Calculated properties

At the PBEsol+D3 level, MgCdSi2As4 [I-4] shows a volume per atom of 23.1 Å^3/atom.